DFT results

Q: What does SevenNet-0 (machine-learned potential) give for Sn₂NiPdAg₄ (#6) (ε_biax = +2% in the (001) plane)?
A: The cell volume per atom is 17.8 Å3/atom.

Q: What does optB88-vdW give for PbSiGe2 (P3m1)?
A: The density of states N(E) averaged over approximately EF ± 0.2 eV is 0.139 states/eV per atom.

Task: estimate the PBEsol result for WAs (P63mc).
Answer: cell volume per atom 16.9 Å3/atom

Task: estimate the HSE06 result for a 2D sheet of Sc₂Se₂Te (remark: doubtful).
Answer: E_vac − E_CBM 4.69 eV